DFT results

NaHf₂Al₃C₃Sb₂ [P6₃/mmc] was studied in r2SCAN, where its net magnetization equals 0.00 Bohr magnetons per atom.
Co24OsPt23 [Cmmm] was studied in r2SCAN, where its formation energy equals -0.11 eV per atom.
Within r²SCAN+rVV10, ThSiTe [I4/mmm] is found to have a calculated bandgap energy of 0.00 eV.
Cu₆Au₃Be₂Zn₄ [C2/m] was studied in r2SCAN, where its mass per unit volume equals 10.73 g cm⁻³, its energy above the convex hull of competing phases equals 54 meV per atom, its cohesion energy equals 3.22 eV per atom and its D(EF) equals 0.23 per eV per atom.
Within r2SCAN, olivine-type Ca₂SiS₄(1 2 1) is found to have a VBM depth below vacuum of 5.58 eV.
TiTa₃S₆ [P6₃22] was studied in r²SCAN+rVV10, where its mass per unit volume equals 7.30 g cm⁻³, its energy above the convex hull of competing phases equals -35 meV per atom, its cohesion energy equals 6.27 eV per atom and its D(EF) equals 0.08 per eV per atom.
The (001) surface of BiHf4Zr3O16 [P1] was studied in r2SCAN, where its surface energy per unit area equals 1.17 J/m2.
Zr₃Os₂Hg₂ [I4/mmm] was studied in r2SCAN, where its cell volume per atom equals 19.4 Å³/atom.
LaPd₂Ga₃(112̄1) [P6/mmm] (sites: 1) was studied in RPA, on RPBE's structures, where its hydrogen adsorption energy in the random phase approximation equals -0.26 eV.
Within r2SCAN, ZnO [Immm] is found to have a mass per unit volume of 6.04 g cm⁻³, an energy above the convex hull of competing phases of 93 meV per atom and a cohesion energy of 3.67 eV per atom. When ZnO (P63mc) is measured, the cohesive energy is 3.78 eV per atom (heats of formation). When ZnO (phase not stated) is measured, the density is 5.68 g/cm³ (single crystal, hexagonal, class 6mm).
Within r2SCAN, TiNb₃SiS₄ [I4/mcm] (remark: the magnetic order is undecided) is found to have a net magnetization of 0.07 Bohr magnetons per atom.
Within r2SCAN, B2 FeCo is found to have a current spin polarization P (majority minus minority) of 81 %, a minimum plasma energy ħω_p over all directions of 7.20 eV, a ħω_p (largest principal component) of 7.20 eV, a bulk resistivity times mean free path, ρ0λ of 9.6 10⁻¹⁶ Ω m², a resistivity times electron mean free path along the axis where the product is smallest of 9.6 10⁻¹⁶ Ω m² and a highest ρλ among the transport axes of 9.6 10⁻¹⁶ Ω m².
Within r2SCAN, Ni₂Cu₄₉Ge₆(0 0 1) [Cm] (remark: on the NiCuGe side of (001), next to Cu and Ni) is found to have a dissociative adsorption barrier of gas-phase H₂O (r2SCAN) of 0.06 eV, a H₂O dissociation barrier relative to the adsorbed molecule at the r2SCAN level of 0.68 eV, a transition-state energy ETS for dissociative adsorption of H₂O (r²SCAN) of 0.06 eV and a r2SCAN energy of H₂O fragments coadsorbed on neighboring sites of -1.06 eV.
Within HSE06, TaO₂(NO₃) [Immm] is found to have a calculated bandgap energy of 4.52 eV.
Within r²SCAN+rVV10, Sb2TeSe3 [P21/m] is found to have a calculated lowest direct bandgap of 0.23 eV.
Within r2SCAN, MoAl₄ [Im3̄m] is found to have a cell volume per atom of 20.3 Å³/atom.